{"formula": "alpha-Al₂O₃", "sg": "R-3c", "case": "Ga-Cu pair (Ga_Al–Cuᵢ), charge 0, spin 1/2, about C3 symmetry, nucleus: Cu with 1 Ga at 2.10 Å, 6 O at 2.12 to 2.17 Å and 1 Al at 2.28 Å, part of the defect, 2.1 Å from the atom with the most spin", "xc": "PBEsol on HSE06 geometries", "remark": "transition-metal guests' couplings missed their lab check; this charge is never the stable one; the orbital term is left out, and may be large", "axial ⁶³Cu hyperfine coupling b (A∥ = a + 2b) [MHz]": 66.3}
{"formula": "wurtzite ZnO", "sg": "P63mc", "case": "Cu on Zn's site next to Si on Zn's site, charge +2, spin 1/2, about C1 symmetry, nucleus: Cu with 3 O at 1.88 to 1.89 Å, part of the defect and with the most spin", "xc": "r2SCAN on HSE06 geometries", "remark": "transition-metal guests' couplings missed their lab check; the orbital term is left out, and may be large", "axial ⁶³Cu hyperfine coupling b (A∥ = a + 2b) [MHz]": -236}